Simulation summary

| Compound | Space group | Case | Theory | Remark | Result |
|---|---|---|---|---|---|
| α-cristobalite SiO2(101) with a surface chlorine density of 4.9 nm⁻² | - | etch step (*O)3SiCl + HCl(g) + H2O(g) → (*O)2SiCl2 + *OH + H2O(g) (HCl breaking the Si-O back bond, with H2O as the proton's relay), 1.63 nm² cell | r²SCAN+rVV10 | - | ΔE_ZPE, adsorbed reactant to TS 0.09 eV; ΔZPE (separated reactants → TS) 0.20 eV; ΔE_ZPE (coadsorption of both molecules, before reaction) 0.12 eV; zero-point vibrational energy (ZPVE) correction to the reaction energy, with reactants and products at infinite separation 0.13 eV |
| monoclinic Ga2O3 | - | oxygen-titanium pair (O_i–Ti_Ga), charge -1, on the Ga site with 6 O at 1.94 to 2.07 Å, atom: Ti with 7 O at 1.91 to 2.36 Å, part of the defect | PBEsol ΔSCF on r²SCAN geometries | such values missed their lab check, which had only other elements; less sure, as charge may have moved towards the hole | Ti 2p core-level shift with respect to Ti_Ga in the +1 charge state -1.56 eV |
| Si4O5N2 on Si(001) | - | N atom (bonded to 3 Si at 1.71 to 1.93 Å; 4.2 Å from the defect's centre; 4.1 Å into the amorphous Si4O5N2 from the other interface) at a Si dangling bond (backed by two N and one O) with added O (charge -1; 2.7 Å into the amorphous Si4O5N2 from the interface) in a stack | HSE06 | one small model of the interface | ground-state IAO charge of N -1.12 e |
| In2O3 in the amorphous phase | - | In atom (with a share of the trapped electrons; neighbours O at 2.07, 2.15 and 2.27 Å; nearest metal In at 2.75 Å; 3.99 Å from the defect) at interstitial H (charge -1; as a hydroxyl; nearest metals In at 2.6 Å, In at 2.7 Å, In at 2.7 Å, In at 2.9 Å and In at 2.9 Å) | r2SCAN | such values missed their lab check, which had only other elements; a learned potential made the glass; metals trap two of the electrons, and in HSE06 such forms are almost never as stable as charge +1; includes a lasting rearrangement of the glass | QCC C_Q for In-115 332 MHz; η (EFG) 0.45 |
| indium gallium oxide (amorphous, 1 In per 2 Ga) | - | O atom (bonded to 1 In and 2 Ga; 3.85 Å from the defect) at interstitial H (charge +1; as a hydroxyl; nearest metals Ga at 2.6 Å, Ga at 2.6 Å, Ga at 2.7 Å, Ga at 3.1 Å and In at 3.3 Å) | HSE06 on r²SCAN geometries | such values missed their lab check; a learned potential made the glass; includes a lasting rearrangement of the glass | C_Q (e²qQ/h) of ¹⁷O 6.05 MHz |
| indium zinc oxide (amorphous, 1 In per 1 Zn) | - | Zn atom (neighbours O at 1.85 and 1.94 Å; H at 1.58 Å; nearest metal Zn at 2.88 Å; 1.58 Å from the defect) at an O vacancy with one H 2.0 Å away (charge -1; as H on metal; the missing O was bonded to 1 In and 3 Zn; the metals nearest to the vacant site are In at 1.6 Å, Zn at 1.9 Å, Zn at 2.1 Å, Zn at 2.6 Å and Zn at 3.3 Å) | r2SCAN | such values missed their lab check; a learned potential made the glass; it may ionize in a larger cell; metals trap two of the electrons, and in HSE06 such forms are almost never as stable as charge +1 | nuclear quadrupole coupling constant C_Q of ⁶⁷Zn 54.7 MHz; η (EFG) 0.48 |
| diffusion of the pair of substitutional Al and a vacancy on Ti sites along the Σ5 (001) twist grain boundary in rock-salt TiN | - | - | PBEsol | not checked against measurements | defect formation energy at the boundary minus that of the same defect in bulk TiN -1.22 eV |
| Si(100)-(2×1), with one F on each dimer atom | - | C atom (bonded to H, 2 C and O) of intact adsorbed AlMe2(OiPr), coverage 0.85 per nm² | PBEsol ΔSCF on r²SCAN+rVV10 geometries | not checked against measurements; at best metastable, as a reacted form is lower; less sure, as electrons probably drifted into a level that the hole pulls down | C 1s binding energy shift relative to C bonded to H, O and 2 C in gas-phase AlMe2(OiPr) 0.83 eV |
| a single Bi adatom on Rh(111) | - | unreacted with the surface | PBEsol | the same calculation in r2SCAN+rVV10 missed its lab check | E_b = E_slab + E_atom − E_slab+atom 4.65 eV |
| dissociation of adsorbed HCOOH into adsorbed HCOO and H on CO-precovered Mo(110) (7.1 CO per nm²) | - | 1.12 nm² cell | harmonic transition-state theory on optB88-vdW//rev-vdW-DF2 | the same calculation in rev-vdW-DF2 missed its lab check on clean surfaces' barriers; the layer rearranges into a higher form than its reference, and a lower one may exist; any barrier to entering the layer is left out | log10(s_r) at 300 °C, with s_r the reactive sticking coefficient without blocking by the layer 0.0 |
| (111) face of bare iridium | - | ordered monolayer of the thiol C6H6S (R-SH → RS* + ½ H2, R = phenyl), 5.24 molecules per nm², 2 per cell | rev-vdW-DF2 | not checked against measurements; a thicker slab probably binds a little more strongly | grafting energy per molecule from the vapour onto the ungrafted surface (favourable when negative) -1.59 eV; grafting energy per unit area from the vapour onto the ungrafted surface (negative = favourable) -8.3 eV/nm² |
| (0001)-oriented beta-Si3N4 with surface concentrations of 6.0 NH2/nm2 and 6.0 NH/nm2 | - | reaction N-SiH2(NEt2)* + N2H4 → N-SiH2(NHNH2)* + HNEt2 (co-reactant's ligand exchange; following N-H* + SiH2(NEt2)2 → N-SiH2(NEt2)* + HNEt2; the grafted Si is bonded to one NH of the surface), 1.50 nm² cell | HSE06-D3(BJ)//r²SCAN+rVV10 | not checked against measurements | binding energy of the reactant to the surface (negative if bound) -0.43 eV; energy of the separated products relative to the separated reactants 0.02 eV; reaction energy ΔE_r before product desorption, referenced to the separated reactants -0.32 eV; energy change on desorption of the product molecule (adsorbed → gas) 0.34 eV |
| gas-phase protolysis WH(CH3O)Cp2 + CH3OH → W(CH3O)2Cp2 + H2 | - | - | ωB97X-D3(BJ) | - | distance between the W and H atoms of the reacting bond in the first reactant 1.69 Å; first-reactant Mayer bond order for the W–H bond that undergoes reaction 0.90; q_Hirshfeld(W) in the first reactant 0.33 e; d(H–O) of the reacting bond in the second reactant 0.96 Å; MBO of the reacting H–O bond in reactant 2 0.98 |
| beta-ZrF4 (100) | - | ligand transfer F* + Al(CH3)3 → CH3* + AlF(CH3)2, which hands CH3 to a top Zr atom (originally bonded to 6 F; already with 1 CH3 in place of as many F), 1.54 nm² cell | RPBE//r²SCAN+rVV10 | not checked against measurements; the product has a lower form | ΔE from the most strongly bound state found to the isolated products 0.78 eV |
| Ru2Al3 | I4/mmm | freestanding [110]-oriented nanowire, 0.63 nm in diameter,, 10 atoms per repeat, as Al6Ru4, 300 K, current along the wire | RPBE on rescaled r²SCAN geometries | not checked against measurements | ballistic conductance 3.52 G₀; specific ballistic conductance G_b/A 0.855 ×10¹⁵ S/m²; ballistic conductance per unit area relative to bulk 1.71; conductivity ratio σ/σ_bulk assuming equal, constant relaxation times 1.29; percentage of ballistic conductance carried by majority-spin electrons 49 % |
| the gas-phase silylation WOF4 + SiH2Cl2 → WO(SiHCl2)F3 + HF | - | - | ωB97M-V//ωB97X-D3(BJ) | not checked against measurements | heat of reaction ΔH at 298 K 129.0 kJ mol⁻¹; ΔG of reaction at 100 °C and 1 bar 130.9 kJ mol⁻¹; ΔG of reaction at 200 °C and 1 bar 132.0 kJ mol⁻¹; ΔG of reaction at 300 °C and 1 bar 133.1 kJ mol⁻¹; ΔG of reaction at 400 °C and 1 bar 134.3 kJ mol⁻¹ |
| MgZn7Se8 | F-43m | tantalum incorporated on the zinc sublattice, an ordered alloy, on the 4b site with 4 Se neighbours at a mean 2.47 Å | r²SCAN with HSE06 band edges | such peaks were too low in GaN | luminescence band maximum for radiative capture of an electron by the defect with charge +2 1.31 eV |
| product complex (PC) for the abstraction RuF5(g) + GeH3(g) → RuF4(g) + GeH3F(g) | - | quintet | ωB97M-V//ωB97X-D3(BJ) | not checked against measurements | H_rel (298 K, separated reactants as zero) -364.3 kJ mol⁻¹ |
| zinc-blende InP | - | vacancy-sulfur pair (V_In–S_P), charge 0, spin 1, about Cs symmetry, nucleus: P with 4 In at 2.56 to 2.57 Å, 4.07 Å from the atom with the most spin, mean of 2 alike | r²SCAN on HSE06 geometries | the ground state is unsure; the isotropic part lacks core polarization | isotropic ³¹P hyperfine coupling constant 20.0 MHz; dipolar ³¹P hyperfine coupling T (A∥ = A_iso + 2T) 8.34 MHz |
| the fourth transition state in the aqueous cleavage of the Si-Si bond of SiH2-Si on an edge of a ten-atom cage cut from silicon and capped with H, as on a (100) face (a cluster model of silicon) by NH2O⁻ | - | 3 further explicit waters, etchant at 1 mol/L, associative path; at this point: H transfer | ωB97M-V/SMD//B3LYP-D4 | - | intrinsic atomic orbital partial charge on the central silicon atom 0.88 e; q_IAO(leaving Si) -0.20 e |
| HfZrO4 | Pc | tungsten-silicon pair (W_Hf–Si_Hf), polar orthorhombic phase, Hf and Zr in alternate (001) planes, charge +1, spin 1/2, about C1 symmetry, nucleus: O with 1 W at 2.04 Å, 2 Zr at 2.17 to 2.26 Å and 1 Hf at 2.30 Å, 2.04 Å from the atom with the most spin | HSE06 | - | a_iso(¹⁷O) 0.36 MHz; axial component of the ¹⁷O hyperfine tensor, (A∥ − A_iso)/2 -5.48 MHz; ¹⁷O quadrupolar coupling constant C_Q -2.01 MHz; quadrupole asymmetry parameter 0.63; spin density integrated over the atom's Voronoi cell 0.042 electrons; local p-channel spin population (PAW-sphere projection) 0.013 electrons |
| HCOOH* → COOH* + H*, Ru(0001), 1.9 chd nm⁻² precoverage | - | 1.59 nm² cell, chd: 1,3-cyclohexadiene | rev-vdW-DF2 | this method missed its lab check on clean surfaces' barriers; the clean surface's cell may differ in width | transition-state destabilisation relative to the clean surface, both energies referenced to the gas (positive = less stable) 0.10 eV |
| shorted MIM capacitor with a wurtzite Al0.67Sc0.33N(0001) dielectric and Mo(110) electrodes | - | 8 cation planes thick, ordered alloy with zigzag chains of the rarer cation, bcc Mo strained to fit the film, abrupt single-domain model, with 1/3 H added for each outermost cation at its top interface | RPBE on r²SCAN+rVV10 geometries | not checked against measurements | interface-averaged electron Schottky barrier in the up-polarized state minus that in the down-polarized state -0.01 eV; energy of the up-polarized state relative to the down-polarized state -0.31 J m-2 |
| gaseous In(C5Me5)Me2 | - | name: dimethyl(pentamethylcyclopentadienyl)indium | G0W0@ωB97X-D3(BJ)//ωB97X-D3(BJ) | not checked against measurements | ionization energy of occupied level 2, counted from the highest, degenerate levels grouped 9.3 eV; ionization energy of occupied level 3, counted from the highest, degenerate levels grouped 10.5 eV; ionization energy of occupied level 4, counted from the highest, degenerate levels grouped 11.3 eV; ionization energy of occupied level 5, counted from the highest, degenerate levels grouped 12.0 eV; ionization energy of occupied level 6, counted from the highest, degenerate levels grouped 12.8 eV; ionization energy of occupied level 7, counted from the highest, degenerate levels grouped 13.3 eV |
| amorphous In-Zn oxide (In:Zn = 5:1) | - | In atom (bonded to 6 O at 2.12 to 2.59 Å), defect-free, quenched sample 5 | LAK on r²SCAN geometries | such values missed their lab check, which had only other elements; a learned potential made the glass | QCC C_Q for In-115 148 MHz |
| reactant complex of the gas-phase reaction Ru(C2H5)Cp(CO)2 + Si(OH)(OSiH3)3 → Ru(OSi(OSiH3)3)Cp(CO)2 + C2H6 | - | singlet; second reactant: a molecular model of a lone silanol; surface modeled: silica | r²SCAN-D4//ωB97X-D3(BJ) | not checked against measurements | H_rel (298 K, separated reactants as zero) -27.3 kJ mol⁻¹ |
| gaseous SiH2(py) | - | name: dihydrido(pyridine)silicon | G0W0@ωB97X-D3(BJ)//ωB97X-D3(BJ) | - | ionization energy of occupied level 1, counted from the highest, degenerate levels grouped 7.0 eV; ionization energy of occupied level 2, counted from the highest, degenerate levels grouped 10.5 eV; ionization energy of occupied level 3, counted from the highest, degenerate levels grouped 10.6 eV; ionization energy of occupied level 4, counted from the highest, degenerate levels grouped 11.6 eV; ionization energy of occupied level 5, counted from the highest, degenerate levels grouped 12.2 eV; ionization energy of occupied level 6, counted from the highest, degenerate levels grouped 14.0 eV |
| gallium zinc oxide (amorphous, 1 Ga per 1 Zn) | - | O atom (neighbours Ga at 1.91 Å (which has 5 O), Zn at 1.98 Å (4 O), Zn at 2.00 Å (5 O), Zn at 2.02 Å (4 O)), defect-free, quenched sample 8, 1 eV broadening, energy scale calibrated to ZnO's measured peak | r²SCAN with half a core hole | such values missed their lab check; a learned potential made the glass | X-ray absorption onset E_onset at the O K edge (0.25 Mb criterion) 532.28 eV; centroid energy of the O K-edge absorption spectrum between 528 and 548 eV 539.29 eV; O K-edge NEXAFS peak position (1st of 2) 537.9 eV; O K-edge photoabsorption peak location (no. 2 of 2) 541.6 eV |
| diffusion of the pair of substitutional Cl and a vacancy on Ni sites along the coincidence interface of NiAl(110) with Si-terminated 3C-SiC(111) | - | matched at 10:14 surface cells, rotated by 10.9°, SiC strained by 1.4% and -0.6% | PBEsol | the same calculation in r2SCAN missed its lab check; an idealized interface; a path might leave an antisite behind | migration energy barrier in the [001] direction 3.46 eV; migration energy barrier in the [1-10] direction 3.24 eV; minimum migration barrier over directions, relative to the bulk value 0.45 eV; migration barrier in the easiest direction minus the bulk's, plus the segregation energy -1.92 eV |
| the transition state of the gas-phase ligand exchange SnH2Cl2 + BH3 → SnH3Cl + BH2Cl | - | singlet path | ωB97X-D3(BJ) | - | length of the developing boron–chlorine bond 2.01 Å; forming-bond B-Cl Mayer BO 0.68 |
| short-circuited Mo(110)/HfO2(001)/Mo(110) capacitor with a polar Pca2_1 film | - | 8 cation planes thick, bcc Mo strained to fit the film, abrupt single-domain model, polarization counted from cubic fluorite, with 1/2 O removed for each outermost cation at its top interface, polarized toward the top interface, at the interface that the polarization points toward | r²SCAN+rVV10 | not checked against measurements; the film reconstructed here | interfacial O–Mo contact density (O in the film, Mo in the electrode) 7.6 per nm²; minimum O(film)–Mo(electrode) interatomic distance d_min 2.13 Å; ⟨d⟩ of O(film)–Mo(electrode) contacts 2.26 Å; interfacial Hf–Mo contact density (Hf in the film, Mo in the electrode) 31.8 per nm²; minimum Hf(film)–Mo(electrode) interatomic distance d_min 2.68 Å; ⟨d⟩ of Hf(film)–Mo(electrode) contacts 3.21 Å |
| nitrogen vacancy near the interface of (1-100)-oriented GaN with Si3N4 | - | 1.6 Å into the GaN from interface 2, at a site bonded to 4 Ga | HISS | one site in one model; one charge is only metastable; the same calculation in HSE06 missed its lab check | defect transition level (-1/-2) above E_V of GaN 4.64 eV |